Computed values

- CoCuIn3 in P3m1, +3% biaxial strain in the (11-20) plane, other dimensions held: GGA-PBEsol electronic density of states near the Fermi level (within about 0.2 eV) 0.399 states/eV per atom, Drude plasma energy ħω_p averaged over directions 4.079 eV, ρ0λ averaged over transport directions 17.37 10⁻¹⁶ Ω m², strain energy 21.77 meV atom⁻¹, mean in-plane stress (negative in compression) 5.999 GPa